First-principles data

Q: What does RPBE give for cluster of 5 W atoms on Ta(110) (unreacted adsorbed state) (remark: the same calculation in r2SCAN+rVV10 missed its lab check)?
A: The energy of the heaped or upright form less the flat-lying form is 1.35 eV.

Task: estimate the CCSD(T)//ωB97X-D3(BJ) result for gaseous RhI(CO)3 (name: tricarbonyliodorhodium) (remark: not checked against measurements).
Answer: vertical ionization energy 8.61 eV, adiabatic ionization energy 8.64 eV and adiabatic electron affinity 1.68 eV

Q: What does HSE06 on r²SCAN geometries give for an In atom (bonded to 5 O; 3.46 Å from the defect) at interstitial H (charge -1; as H on metal; nearest metals In at 1.8 Å, Zn at 2.2 Å, Zn at 2.5 Å, Zn at 3.2 Å and In at 3.3 Å) in non-crystalline In–Ga–Zn oxide with [In]:[Ga]:[Zn] = 5:1:6 (remark: such values missed their lab check, which had only other elements; a learned potential made the glass; usually not the lowest form at this charge)?
A: The quadrupole coupling C_Q of ¹¹⁵In is 187 MHz.

Task: estimate the rev-vdW-DF2 result for BMe3 adsorbed on bare W(110) (not dissociated, surface concentration 0.88E14 cm-2) (remark: the same calculation in r2SCAN+rVV10 missed its lab check).
Answer: adsorption energy (negative if bound) -1.48 eV

Task: estimate the transition-state theory on r²SCAN+rVV10 result for the reaction N-H* + WCl5 → N-WCl4* + HCl at a full inhibitor layer of acetic acid (bound by AcOH + NH2* → C2H3O2* + NH3; 4.3 per nm²), less one molecule per cell, on amorphous Si$_3$N$_4$ with surface densities of 4.3 NH$_2$ and 4.3 NH per nm² (at a gas pressure of 10 Pa, in a 1.16 nm² simulation cell) (remark: not checked against measurements; an unconfirmed saddle; its edge-sharing tetrahedra may be unusually reactive; one patch of a glass that a learned potential made; the slab has a lower form; with estimated vibrations).
Answer: Arrhenius activation energy of the reaction from the adsorbed state (400 °C) 1.49 eV, log10 of the prefactor of the reaction from the adsorbed state in s⁻¹ (400 °C) 13.2, log10 of the rate constant of the reaction from the adsorbed state in s⁻¹ (400 °C) 2.1 and log10 of the reaction probability per collision (400 °C) -6.2

Q: What does one-shot HSE06 on r²SCAN+rVV10 orbitals and geometries give for a freestanding (010)-oriented brookite (Pbca) TiO$_2$ film 8 cation layers thick (clean slab, indexed to a 9.2 × 5.4 × 5.1 Å bulk cell) (remark: not checked against measurements; one-shot gaps come out too wide in this compound; the k-mesh can miss a band edge)?
A: The electron affinity (from the bulk band edge, mean of both faces) is 3.91 eV.

Q: What does RPBE//r²SCAN+rVV10 give for the reaction Y* + 3 F* + 3 Ga(NMe2)3(g) → Y vacancy + Y(NMe2)3(g) + 3 GaF(NMe2)2(g) at a top Y atom (originally bonded to 8 F) on YF3(010) (1.66 nm² cell) (remark: r2SCAN+rVV10 missed its lab check on which materials etch)?
A: The overall reaction energy per atom removed is 5.36 eV.

Q: What does ωB97X-D3(BJ) give for gaseous Ru(MeCp)⁻ (triplet, anion of: (methylcyclopentadienyl)ruthenium) (remark: a ground state's spin is unsure)?
A: The zero-point energy is 2.985 eV.

Task: estimate the PBE0-D3(BJ) result for the gas-phase reaction SiH3(NCO) → SiH3 + NCO.
Answer: Si-N distance to the leaving ligand in the reactant 1.706 Å, total Wiberg-Mayer bond order to the leaving ligand 0.82, relaxed force constant of the bond that breaks 365 N/m, Bader charge on the leaving ligand in the reactant -0.85 e and electronic dissociation energy to unrelaxed fragments 491 kJ/mol

Task: estimate the HSE06 on r²SCAN geometries result for an O atom (bonded to 4 In; 3.97 Å from the defect) (the lower in coupling of 2 such) at an O vacancy (charge +2; the missing O was bonded to 4 In; nearest metals In at 2.1 Å, In at 2.2 Å, In at 2.3 Å, In at 2.3 Å and In at 3.4 Å) in amorphous In-Zn-O with In:Zn = 5:1 (remark: such values missed their lab check; a learned potential made the glass; includes a lasting rearrangement of the glass).
Answer: quadrupole coupling C_Q of ¹⁷O -1.04 MHz

Q: What does transition-state theory on r²SCAN+rVV10 (no better than guessing on published processes) give for the initial uptake of RuO4 after the inhibitor butanoic acid (100 Pa; a layer with a one-molecule gap in each cell wherever it stays, which leaves SiOCH with none) on bare Cu(111) versus methylated amorphous SiO$_2$ (a model of SiOCH), with 2.8 Si-CH$_3$ and 1.4 OH per nm² (p$_{precursor}$ = 10 Pa) (remark: this method missed its lab check on sticking probabilities; first steps on ideal surfaces, not a film's selectivity; one patch of a glass that a learned potential made; the slab may have a lower form; this approach missed its lab check on selectivity; uptake on Cu(111) is rough; uptake on SiOCH may be too low)?
A: The log10 of the uptake rate on Cu(111) over that on SiOCH (150 °C) is 13.2, the log10 of the uptake rate on Cu(111) over that on SiOCH (250 °C) is 11.5 and the log10 of the uptake rate on Cu(111) over that on SiOCH (350 °C) is 10.2.

Q: What does optB88-vdW//rev-vdW-DF2 give for SiH$_2$OCH$_3$ surface species on a TaSi$_2$(10$\bar{1}$2) slab with silicon termination (remark: the same calculation in rev-vdW-DF2 missed its lab check; the surface itself rearranges)?
A: The formation energy (against CH4(g), H2O(g), SiH4(g) and H2(g)) is -0.87 eV.

Q: What does HSE06 ΔSCF on r²SCAN+rVV10 geometries give for a Mo atom (in ClMoO2; bonded to 2 O and Cl, and to N of the surface) of the adsorbed product of the step N-H* + MoO2Cl2 → N-MoO2Cl* + HCl on Si(100)-(2×1) with one NH$_2$ and one H coadsorbed on each dimer in a non-alternating arrangement along the row (θ = 0.85 nm⁻²) (remark: its lab check passed, but had no case like this; its calibration, in a metal, may not carry over; the product may have lower forms; less sure, as electrons probably drifted into a level that the hole pulls down; functionals disagree widely; less sure for a transition metal in a compound)?
A: The core-level Mo 3d5/2 binding energy (from the vacuum level of the adsorbate-free surface, calibrated to one measured line) is 236.37 eV.

Task: estimate the scalar-relativistic r²SCAN result for an isolated Na⁰–Cs⁰ atom pair (lowest state identified, atoms colliding head-on, vs. initial relative kinetic energy) (remark: not checked against measurements; the basis may hold a barely bound electron too tightly).
Answer: distance of closest approach (at 3000 eV) 0.351 Å

Task: estimate the transition-state theory with Eckart tunneling on PW6B95-D3(BJ)//ωB97X-D3(BJ) result for the gas-phase ligand exchange SiHCl3 + SiH2I2 → SiHCl2I + SiH2ClI (remark: not checked against measurements).
Answer: log10 of the rate constant in cm³ molecule⁻¹ s⁻¹ (100 °C, high-pressure limit) -36.5, log10 of the rate constant in cm³ molecule⁻¹ s⁻¹ (200 °C, high-pressure limit) -31.9, log10 of the rate constant in cm³ molecule⁻¹ s⁻¹ (300 °C, high-pressure limit) -28.9 and log10 of the rate constant in cm³ molecule⁻¹ s⁻¹ (400 °C, high-pressure limit) -26.8

Task: estimate the DFT-r2SCAN result for cleavage along a (10$\bar{1}$0) plane doped with B at Al sites in aluminum nitride (AlN) in P6$_3$mc (WZ structure, 1 B per 4 primitive 2D cells (1.62 per nm²), cell charge q = 0, cut where the layer spacing is 1.79 Å, Al and N outermost on each face, B on the cleaved face after relaxation) (remark: may depend on the slab's thickness; on a k-mesh that may miss the band edges).
Answer: calculated band gap of the slab (with its surface states) 3.52 eV

Task: estimate the DFT-r2SCAN result for Sn on W's site in WO3 in P21/c (remark: this charge state isn't settled).
Answer: local moment on the Sn atom (charge +1, in its PAW sphere) -0.01 μB

Task: estimate the r²SCAN+rVV10 result for EtOH adsorbed on α-quartz SiO2(0001) with 9.7 geminal silanols per nm² (not dissociated, surface concentration 0.70E14 cm-2).
Answer: net Bader charge on the adsorbate 0.04 e and vacuum level shift on adsorption -0.17 eV

Q: What does LAK on r²SCAN geometries give for a Ga atom (neighbours O at 1.80, 1.85 and 1.87 Å; nearest metal Ga at 2.90 Å; 1.66 Å from the defect) at an O vacancy (charge +1; the missing O was bonded to 3 Ga; nearest metals Ga at 1.7 Å, Ga at 1.9 Å, Ga at 2.2 Å, Ga at 3.4 Å and Ga at 3.5 Å) in amorphous In-Ga-O with In:Ga = 1:5 (remark: a learned potential made the glass; this form is never the stable one in HSE06)?
A: The net s spin on the atom (in its PAW sphere) is 0.049 electrons, the net p spin on the atom (in its PAW sphere) is 0.069 electrons and the net d spin on the atom (in its PAW sphere) is 0.014 electrons.

Q: What does transition-state theory on optB88-vdW//r²SCAN+rVV10 give for the reaction O-H* + SiMe3(NMe2) → O-SiMe3* + HNMe2 (SiMe3(NMe2) = (dimethylamino)trimethylsilane) on amorphous InGaZnO$_4$ film surface with an areal OH density of 6.9/nm² (at a gas pressure of 10 Pa, in a 1.16 nm² simulation cell) (remark: not checked against measurements; one patch of a glass that a learned potential made; the slab has a lower form)?
A: The Arrhenius activation energy of desorption of the gaseous product (250 °C) is 0.53 eV and the log10 of the rate constant of desorption of the gaseous product in s⁻¹ (250 °C) is 10.7.

Task: estimate the harmonic transition-state theory on RPBE//rev-vdW-DF2 result for cleavage of iodine from surface-bound SiF$_2$I$_2$, with SiF$_2$I and I both staying adsorbed, on tetragonal MoSi$_2$(112) terminated by silicon (remark: the reactant is unbound in this method, so this means little).
Answer: log10 of the forward rate constant in s⁻¹ (200 °C) 8.8, log10 of the forward rate constant in s⁻¹ (300 °C) 9.4 and log10 of the forward rate constant in s⁻¹ (400 °C) 9.9

Task: estimate the r²SCAN+rVV10 result for N on Se's site in γ-InSe in R3m (on the 3a site with 3 In neighbours at a mean 2.65 Å).
Answer: Bader charge of the N atom (defect charge 0) -1.29 e and Bader charge of the N atom (defect charge -1) -1.39 e

Task: estimate the rev-vdW-DF2 result for Mg_Si in TiSi$_2$(111) (C54 phase, Si termination, depth 4.4 Å) (a < b < c setting) (remark: this method missed its lab check on pure metals; the clean surface is partly reconstructed).
Answer: substitution energy (Mg taken from solid Mg, Si returned to solid Si) 1.35 eV

Task: estimate the LAK on r²SCAN geometries result for an O atom (neighbours Zn at 1.83 Å (which has 3 O), Zn at 1.93 Å (4 O), Zn at 1.94 Å (4 O); 3.13 Å from the defect) at an O vacancy (charge +1; the missing O was bonded to 1 Ga and 3 Zn; nearest metals Ga at 1.7 Å, Zn at 1.9 Å, Zn at 2.5 Å, Zn at 2.7 Å and Ga at 3.2 Å) in amorphous Ga-Zn-O with Ga:Zn = 1:5 (remark: not checked against measurements; a learned potential made the glass; this form is never the stable one in HSE06).
Answer: isotropic ¹⁷O hyperfine coupling -50.6 MHz, principal ¹⁷O hyperfine value (smallest in size) -36.1 MHz, principal ¹⁷O hyperfine value (middle in size) -36.7 MHz and principal ¹⁷O hyperfine value (largest in size) -79.2 MHz

Task: estimate the HSE06//r²SCAN+rVV10 result for the removal of one surface atom as H2O(g) on initially bare wurtzite ZnO(10-10), after adsorbing 8.9 HCl per nm² (1.34 nm² cell) (remark: not checked against measurements; a rebuilt layer, which a real surface needn't reach; an upper bound).
Answer: removal energy (at the easiest site found, with any ligands taken from the surface) 1.34 eV

Q: What does DFT-r2SCAN give for an O atom (bonded to 1 Ga and 2 Zn; 3.01 Å from the defect) at an O vacancy (charge +2; the missing O was bonded to 1 Ga and 2 Zn; nearest metals Ga at 1.8 Å, Zn at 2.6 Å, Zn at 3.0 Å, Zn at 3.3 Å and Zn at 3.5 Å) in non-crystalline In–Ga–Zn oxide with [In]:[Ga]:[Zn] = 1:3:6 (remark: not checked against measurements; a learned potential made the glass; includes a lasting rearrangement of the glass; without the cell's charged background, about 0.2 eV higher per unit of positive charge; with the core hole its sign may differ)?
A: The initial-state O 1s binding-energy shift (relative to its element's mean in the defect-free film) is -0.26 eV and the initial-state O 1s binding-energy shift (relative to the same atom without the defect) is 0.00 eV.

Q: What does r²SCAN+rVV10 give for an S atom (bonded to H and C, and to 2 Ru of the surface) of intact adsorbed EtSH on bare Ru(0001) (coverage 0.99 per nm²) (remark: at best metastable, as a reacted form is lower)?
A: The bond length S-H is 1.36 Å, the bond length S-C is 1.84 Å, the shortest bond length S-Ru (to the surface) is 2.30 Å, the longest bond length S-Ru (to the surface) is 2.31 Å and the height above the adsorbate-free surface's top heavy atom is 1.9 Å.

Task: estimate the B3LYP-D4/C-PCM with 12 explicit outer waters result for [ScF(H$_2$O)$_5$]2+ (solvent: water) (octahedral, S = 0).
Answer: mean bond length from Sc to F 1.911 Å, mean bond length from Sc to water 2.169 Å, number of hydrogen bonds donated to the outer waters 9 and number of hydrogen bonds accepted from the outer waters 1

Q: What does transition-state theory on rev-vdW-DF2//r²SCAN+rVV10 (no better than guessing on published processes) give for the initial uptake of (2,4-dimethylpentadienyl)(ethylcyclopentadienyl)ruthenium with no inhibitor on (100) face of Cu$_2$O with 5.6 bridging OH groups per square nanometer, as a model of natively oxidized copper, against amorphous SiO$_2$ with 4.1 OH groups per square nanometer (p$_{precursor}$ = 10 Pa) (remark: this method missed its lab check on sticking probabilities; first steps on ideal surfaces, not a film's selectivity; one patch of a glass that a learned potential made; the slab has a lower form; this approach missed its lab check on selectivity; uptake on SiO2 is rough; uptake on oxidised Cu may be too low)?
A: The log10 of the uptake rate on oxidised Cu over that on SiO2 (250 °C) is -1.6 and the log10 of the uptake rate on oxidised Cu over that on SiO2 (350 °C) is -2.4.

Task: estimate the r²SCAN-D4//ωB97X-D3(BJ) result for the reactant complex of the gas-phase oxidative addition Rh(acac) + HCl → RhH(acac)Cl (triplet; acac: acetylacetonate) (remark: not checked against measurements; a ground state's spin is unsure).
Answer: enthalpy at 298 K relative to the separated reactants -68.3 kJ/mol

Q: What does RPBE ΔSCF on r²SCAN+rVV10 geometries give for a Cl atom (in Cl3MoO; bonded to Mo) of reacted MoOCl4 (split into Cl3MoO (on Ni and Si) and Cl (on Si)) on bare Pnma-NiSi(010) (shortest cell edge along b) (θ = 0.89 nm⁻²) (remark: its lab check passed, but had no case like this; the thin slab distorts; the surface is metastable, as it has a lower form; other products may be lower)?
A: The core-level Cl 2p3/2 binding energy (from the Fermi level, calibrated to one measured line) is 198.05 eV.

Task: estimate the DFT-HSE06 result for an N vacancy near the interface of pseudomorphic Al0.25Ga0.75N on GaN(0001) (6.1 Å into the Al0.25Ga0.75N from interface 1, the Ga face, (0001), of GaN against Al0.25Ga0.75N, at a site bonded to 1 Al + 3 Ga) (remark: one site in one model; a metastable level; this method missed its lab check).
Answer: transition level above valence band of GaN (+3/+2) 0.55 eV, transition level below conduction band of GaN (+3/+2) 2.66 eV, transition level above valence band of Al0.25Ga0.75N (+3/+2) 0.71 eV, transition level below conduction band of Al0.25Ga0.75N (+3/+2) 3.01 eV, transition level above valence band of GaN (+2/+1) 0.45 eV and transition level below conduction band of GaN (+2/+1) 2.76 eV